crystal	space group	system	functional	remark	result	lab value
Na3TiF8	Cmcm	-	DFT-PBE	-	mean atomic volume 15.0 Å^3/atom	-
Cs2Sr2BrCl5	I4/mmm	-	SevenNet-0 (machine-learned potential)	-	C44 6.05 GPa; Poisson's ratio (Voigt–Reuss–Hill average) 0.297; aggregate compressional wave velocity VP 3.317 km/s; S-wave velocity of the polycrystalline material 1.784 km/s; Debye characteristic temperature from elastic data 175.6 K	-
Al2Au	I4/mcm	(110) in-plane biaxial strain of +2.25%	DFT-PBE	-	electronic density of states near the Fermi level (within about 0.2 eV) 0.357 states/eV per atom	-
AgO4I	I-42m	-	PBE+D3(BJ)	doubtful	c-axis lattice parameter 7.112 Å; average nearest-neighbor distance 1.912 Å	-
Cd3TeS2	Cmc21	+2.4% [100] uniaxial strain	DFT (LDA)	-	mean atomic volume 27.3 Å^3/atom	-
Gd2PbGe2	P4/mbm	-	PBE+U	-	net magnetic moment μ 0.00 μB per atom	-
cementite (Fe3C)	-	-2% [001] uniaxial strain	DFT (LDA)	-	net magnetic moment μ 1.45 μB per atom	unstrained Fe3C (cementite, Pnma): saturation moment per atom = 1.2 μB (291 K, average per Fe atom at 18 C)
RuCuAl2	Cmme	-2.4% uniaxial strain along [100]	MACE-MPA-0 (machine-learned potential)	-	mean atomic volume 13.3 Å^3/atom	-
ZnTe	P6422	(0001) in-plane biaxial strain of +2.25%	DFT-PBE	-	min. optical phonon freq. at Γ (imag. as negative) 40.60 cm⁻¹	-
CeO	R3m	-	MACE-MPA-0 (machine-learned potential)	not the ground state; doubtful	mean atomic volume 20.0 Å^3/atom	-
simple cubic Si	-	at 5 GPa	DFT (LDA)	-	electronic density of states near the Fermi level (within about 0.2 eV) 0.411 states/eV per atom; average vF 13.23 10⁵ m/s	-
HgCd3S2Se2	P3m1	-	DFT-PBE	-	mean atomic volume 28.0 Å^3/atom	-